MACE-MPA-0 (machine-learned potential) predicts that the (110) surface of VMo in P4/nmm (10.8 Å film) has a surface energy per unit area of 2.71 J/m2.
TM predicts that Ca_Sr (site 1 of 2) in Sr8Sb5Te in No. 82 (substitution level 1/16) has a DOS within ~0.4 eV of E_F of 0.577 states/eV per atom.